Formula & Symmetry & Case & Theory & Result \\
\hline
rutile germanium dioxide & - & +0.5% isotropic strain within the (001) plane & PBEsol+D3(BJ) & energy difference ΔE with respect to the unstrained lattice 0.470 meV per atom; mean in-plane stress (negative in compression) 1.943 GPa \\
bismuth selenide (Bi2Se3) & Pnma & +2% biaxial strain in (100), no Poisson relaxation & CHGNet 0.3.0+D3(BJ) (machine-learned potential) & energy difference ΔE with respect to the unstrained lattice 6.973 meV per atom; mean in-plane stress (negative in compression) 1.996 GPa \\
Ge2Si & I-4m2 & -2% isotropic strain within the (110) plane & GGA-PBEsol & energy difference ΔE with respect to the unstrained lattice 8.256 meV per atom; mean in-plane stress (negative in compression) -3.060 GPa \\
WMoS2Te2 & P-6m2 & +0.8% biaxial strain in the (10-10) plane & rev-vdW-DF2 & energy difference ΔE with respect to the unstrained lattice 0.785 meV per atom; mean in-plane stress (negative in compression) 0.791 GPa \\
Hf3ZrO8 & I-42m & +2% [001] uniaxial strain & GGA-PBEsol & energy difference ΔE with respect to the unstrained lattice 3.684 meV per atom; applied uniaxial stress (σ > 0 for tension) 5.680 GPa \\
HfSnS2Te2 & - & 2D sheet, uniaxial strain of -1.5% in the sheet plane, transverse to the shortest primitive vector & PET-OMat-S (machine-learned potential) & energy difference ΔE with respect to the unstrained lattice 0.589 meV per atom; 2D uniaxial stress σ (positive in tension) -0.332 N/m \\
wurtzite zinc telluride & - & -1.5% isotropic strain within the (0001) plane & bond-order (force field) & energy difference ΔE with respect to the unstrained lattice 3.928 meV per atom; mean in-plane stress (negative in compression) -1.572 GPa \\
disilicon dinitride oxide (Si2N2O) & Cmc21 & -2.4% biaxial strain in (001), no Poisson relaxation & GGA-PBEsol & energy difference ΔE with respect to the unstrained lattice 13.64 meV per atom; mean in-plane stress (negative in compression) -7.044 GPa \\